Calculated properties

Ti impurity in the Σ5 (001) twist GB of fcc Al, 0.80 nm² per solute atom; RPBE (remark: the same calculation in r2SCAN missed its lab check; may depend on the cell's size); solute binding energy at the most stable site relative to a substitutional site in bulk Al, negative if bound -0.22 eV